Task: estimate the r²SCAN result for zirconium impurity atoms dissolved in hexagonal niobium disilicide (space group P6222) (rich limits set by the pure elements or spontaneous vacancies, ignoring other compounds) (remark: this method missed its lab check; this route is in doubt).
Answer: equilibrium activation energy of diffusion by Nb vacancies, from its most stable site (Nb-rich) 8.71 eV and equilibrium activation energy of diffusion by Nb vacancies, from its most stable site (Si-rich) 7.10 eV

Q: What does r²SCAN give for a substitutional phosphorus impurity at the silicon site neighboring a substitutional yttrium impurity at the hafnium site in hafnon (hafnium silicate) (charge 0, C2v symmetry, local vibrational mode: the only one) (remark: may lie within the host's longitudinal optical band)?
A: The share of the mode's kinetic energy (on the defect's P) is 0.26, the share of the mode's kinetic energy (on an O 1.53 Å from the defect's P, the higher in share of 2 such) is 0.12, the share of the mode's kinetic energy (on an O 1.53 Å from the defect's P, the lower in share of 2 such) is 0.12, the share of the mode's kinetic energy (on an O 1.55 Å from the defect's P, the higher in share of 2 such) is 0.07, the share of the mode's kinetic energy (on an O 1.55 Å from the defect's P, the lower in share of 2 such) is 0.07 and the angle of the motion from the c axis (for the defect's P) is 0 degrees.